DFT results

r2SCAN+rVV10 predicts that the YbPd2Pb (110) surface in #225 has an E_surf of 1.1 J m-2.
r²SCAN predicts that the LiPbF3 (031) surface in #38 has an E_surf of 0.5 J m-2.
r²SCAN gives the (015) surface of Ba2AgAu in Amm2 an E_surf of 0.5 J m-2.
r2SCAN+rVV10 predicts that the ZnMo3S4 (100) surface in #1 has an E_surf of 0.6 J m-2.
r²SCAN gives the (10-14) surface of ScGa5(BO3)6 in P-3 (another cut) an E_surf of 0.9 J m-2.
r²SCAN predicts that the (0001) surface of CaZnSi in P63/mmc (another cut) has an E_surf of 1.3 J m-2.
r²SCAN gives the SrSc4TiRu4 (001) surface in #129 an E_surf of 0.4 J m-2.
r2SCAN+rVV10 predicts that the Fe2PdSb2Te4 (100) surface in #14 has an E_surf of 0.5 J m-2.
r²SCAN gives the PtBeSi (010) surface in #62 an E_surf of 1.0 J m-2.
PBE predicts that the TlNi2S2 (103) surface in #139 (NSP calculation) has an E_surf of 0.2 J m-2.
r²SCAN predicts that the Li2CaCu3 (10-10) surface in #191 has an E_surf of 0.7 J m-2.
r²SCAN predicts that the Zr5CuSn3 (11-22) surface in #193 has an E_surf of 1.6 J m-2.
r²SCAN predicts that the LiPd2Bi (111) surface in #225 (remark: perhaps lowered by a distortion) has an E_surf of 0.7 J m-2.
r²SCAN predicts that the TaWB6 (10-11) surface in #160 has an E_surf of 3.1 J m-2.
PBE predicts that the LaIr (100) surface in #221 has an E_surf of 1.0 J m-2.
r²SCAN predicts that the MgCu2-type ZrW2 (111) surface has an E_surf of 3.2 J m-2.
r2SCAN+rVV10 gives the LaPoF (10-12) surface in #194 an E_surf of 0.7 J m-2.
r2SCAN+rVV10 predicts that a (001)-oriented surface of calcium nickel nitride (CaNiN) in #131 (different cut, spin-unpolarized) has an E_surf of 2.0 J m-2.
r2SCAN+rVV10 gives the Cs3LuAs2 (110) surface in #72 an E_surf of 0.3 J m-2.
r2SCAN+rVV10 predicts that the (010) surface of AlSbO4 in Pnc2 has an E_surf of 2.3 J m-2.
r²SCAN predicts that the BaRhIn3 (100) surface in #221 has an E_surf of 0.7 J m-2.
PBE gives the CsRh2Pb2 (001) surface in #139 (different surface termination) an E_surf of 0.4 J m-2.
r²SCAN gives a (111)-oriented surface of ditantalum boride (Ta2B) in #63 an E_surf of 3.1 J m-2.
r²SCAN gives the Sr2PtAu (111) surface in #225 an E_surf of 0.7 J m-2.
PBE predicts that a (101)-oriented surface of barium monosilicide (BaSi) in #62 has an E_surf of 0.6 J m-2.
PBE gives the ThPt (111) surface in #63 an E_surf of 1.0 J m-2.
r²SCAN predicts that the AcRuSi (001) surface in #129 has an E_surf of 0.4 J m-2.
r2SCAN+rVV10 predicts that the CsRb2BN2 (101) surface in #136 has an E_surf of 0.4 J m-2.
r2SCAN+rVV10 gives the ZrRhGe (001) surface in #62 an E_surf of 2.4 J m-2.
r²SCAN gives the (001) surface of BaRu2SiAs in I4mm an E_surf of 0.8 J m-2.
r²SCAN gives the BaPtSi (100) surface in #198 an E_surf of 1.1 J m-2.
r2SCAN+rVV10 gives the (10-11) surface of ThIr2H2 in P6/mmm an E_surf of 1.8 J m-2.